Simulation summary

Crystal  Symmetry  System  Theory  Remark  Result  experiment
C6F4Cl2  #14  -  r2SCAN+D3(BJ)  -  effective mass of electrons 0.72 m0  -
B19 VPt  Pmma  at 10 GPa  DFT (r2SCAN)  -  calculated Eg 0.0 eV  -
PbGe2Te3  P21/m  -  DFT-PBEsol  -  formation energy -0.1 eV/atom  -
α-MnMoO4-type chromium(III) vanadate  -  under 4.5 GPa  r2SCAN+rVV10  -  maximum site-projected spin moment 2.753 Bohr magnetons  CrVO4 (Cmcm) at ambient pressure: ordered moment = 2.1 μB (for Cr, 4.2 K)
CsPbCO3H  P-6m2  -  DFT (r2SCAN)  -  a-axis lattice constant 5.457 Å; c-axis length 4.869 Å; ρ 5.304 g cm⁻³; mean nearest-neighbour (NN) spacing 1.872 Å; min. C–1NN distance 1.294 Å; maximum distance from C to its first-shell neighbors 1.294 Å  -
SbGaCl6  #148  -  DFT-PBEsol  -  Hill-averaged shear modulus GH 18.21 GPa; VRH Young's modulus 44.76 GPa; elastic tensor component C11 46.52 GPa; elastic tensor component C12 8.22 GPa; elastic tensor component C13 21.66 GPa  -
VMnFe4  #216  -  optB88-vdW  doubtful  density of states within about 0.2 eV of the Fermi energy 0.882 states/eV per atom; spin polarization ratio near the Fermi energy -19.91 %; maximum site-projected spin moment 3.548 Bohr magnetons  -
ordered Al2Sn0.5Si0.5Te  #82  +1% biaxial strain parallel to (001)  DFT-PBEsol  -  cell volume per atom 28 Å3/atom  -
FrKNaSb  #164  -  hybrid DFT (HSE06)  -  calculated direct band gap 0.699 eV; Hill-averaged shear modulus GH 6.31 GPa; VRH Young's modulus 15.19 GPa; elastic tensor component C11 27.16 GPa; elastic tensor component C12 7.79 GPa; elastic tensor component C13 5.73 GPa  -
Cd3MnS2Se2  #166  -  DFT-PBEsol  -  spin polarization ratio near the Fermi energy 68.34 %; maximum site-projected spin moment 4.175 Bohr magnetons  -
MnAuCu  I4mm  -  PET-OMat-S (machine-learned potential)  -  bulk modulus K 121 GPa  -
Pd4CuIn5  P3m1  +2% biaxial strain in the (0001) plane, other dimensions held  PET-MAD-S 1.6 (machine-learned potential)  -  E_strain 6.706 meV per atom; average in-plane stress (tensile positive) 2.754 GPa  -